With transition-state theory on RPBE//r2SCAN+rVV10, we obtain for the reaction O-H* + Si2Cl6 → O-Si(SiCl3)Cl2* + HCl (first ligand exchange; SiCl3 = trichlorosilyl) on hydroxylated anatase TiO₂(001) surface with a terminal OH density of 4.7 nm⁻² (slab model with a 1.28 nm² lateral cell) (remark: r2SCAN+rVV10 missed its lab check on barriers; other bonds change too; the saddle may be that of another motion; this method's largest rise lies between other states) a decadic logarithm of the rate per available site in 1/s, from the gas phase over the barrier, at 1 Torr and 100 °C of -13.7, a decadic logarithm of the rate per available site in 1/s, from the gas phase over the barrier, at 1 Torr and 200 °C of -10.9, a decadic logarithm of the rate per available site in 1/s, from the gas phase over the barrier, at 1 Torr and 300 °C of -9.0 and a decadic logarithm of the rate per available site in 1/s, from the gas phase over the barrier, at 1 Torr and 400 °C of -7.7. Calculations on the etch step *HfF5 + HF(g) → *HfF5-F + H (on 1 O) (HF splitting its H-F bond) on amorphous HfO₂ film surface carrying 6.7 fluorine atoms per nm² (at a site where one Hf atom starts bonded to F at 1.89, F at 2.06, F at 2.09, F at 2.15, F at 2.16, O at 1.96 Å, 1.19 nm² cell) with transition-state theory on rev-vdW-DF2//r2SCAN+rVV10 (remark: not checked against measurements; one patch of a glass that a learned potential made; one site of one small amorphous model; the surface is metastable, as it has a lower form) yield a log10 of the rate in s⁻¹ at which a free site reacts over the barrier with the gas at 1 Torr, 250 °C of 4.4, a log10 of the rate in s⁻¹ at which a free site reacts over the barrier with the gas at 1 Torr, 600 °C of 3.6, a lg(k/s⁻¹) at 25 °C, reactant already adsorbed of 9.6, a lg(k/s⁻¹) at 250 °C, reactant already adsorbed of 10.7 and a lg(k/s⁻¹) at 600 °C, reactant already adsorbed of 11.2.